First-principles data

DFT (PBE) gives ordered In₀.₂Ga₀.₄Al₀.₄P₀.₂As₀.₈ in Cm a hole mass (harmonic mean over directions) of 0.132 m_e and an energy of mixing from In3Al2PAs4 and Ga3Al2PAs4 in the Cm structure of 7.721 meV/atom.
DFT (PBEsol) gives a (001) slab of ordered Si₀.₅Ge₀.₅ in C2/c (film thickness: 8.3 Å, termination: H) a distance between the film's outermost nuclei other than H of 6.951 Å and a shortest distance between two atoms other than H of 2.333 Å.
MACE-MPA-0 (machine-learned potential) gives a (010) slab of Co1 Fe1 Ni1 in Imm2 (thickness t = 7.0 Å) a surface energy of 2.46 J/m².
DFT (PBEsol) gives a (100) slab of ordered In₀.₆Ga₀.₄As₀.₈Sb₀.₂ in Imm2 (thickness t = 6.4 Å) an electron affinity of 4.66 eV.